Calculations on an unsupported 5-cation-layer ZrO<sub>2</sub> (210) slab cleaved from the antipolar Pbca phase (indexed on a 10.1 × 5.3 × 5.1 Å cell, bare) with one-shot HSE06 on r2SCAN+rVV10 orbitals and geometries (remark: not checked against measurements; the k-mesh can miss a band edge) yield an ionization energy of the surface with the higher vacuum level of 6.31 eV, an ionization potential (IP) at the face with the lower vacuum level of 6.20 eV, an electron affinity (E<sub>vac</sub> − E<sub>C</sub>), higher-E<sub>vac</sub> face of 1.52 eV, an electron affinity (EA) on the lower-vacuum-level side of 1.41 eV and a calculated E<sub>gap</sub> (counting any surface states) of 4.8 eV.